According to DFT-r2SCAN, the (11-20) surface of BaNiGe2 in R-3m (14.2 Å film) has a mean nearest-neighbour (NN) spacing of 2.648 Å, a vertical distance between the film's topmost and bottommost nuclei of 12.97 Å and a shortest interatomic distance of 2.361 Å. At the PET-MAD-S 1.6 (machine-learned potential) level, HfZrAg in P4/mmm shows a lowest optical phonon frequency at Γ (imaginary shown as negative) of 67.84 cm^-1. According to TASK, gamma-TiAl in P4/mmm has a near-Fermi-level density of states (DOS, window half-width ≈ 0.4 eV) of 0.736 states/eV per atom. According to DFT-PBEsol, a (1 0 1)-oriented surface of Ag2HgBr4 (silver tetrabromomercurate(II)) in I-42m (5.4 Å film) has an IP of 6.25 eV. According to PBEsol+D3(BJ), ordered Rb2Al2.5In0.5 in Imm2 has a near-Fermi-level density of states (DOS, window half-width ≈ 0.4 eV) of 0.176 states/eV per atom. At the DFT-PBEsol level, Ni-site Co (site 1 of 4) in MgNi8Sc3 in Cm (1 in 24) shows a substitution energy E_sub of 0.43 eV. According to HSE06+D3, B substituting for C (site 1 of 4) in AgC6F5 in Cmcm (8.33% B) has a theoretical largest energy gap near the Fermi level of 2.068 eV, a theoretical energy gap between occupied and unoccupied states of 1.144 eV and a largest single-site spin moment (m_max) of 0.196 μB. At the optB86b-vdW level, the (001) surface of ScMnGe in P4/nmm (13.4 Å film) (remark: doubtful: it includes the strain energy of another functional's geometry) shows a surface energy per unit area of 1.15 J/m2.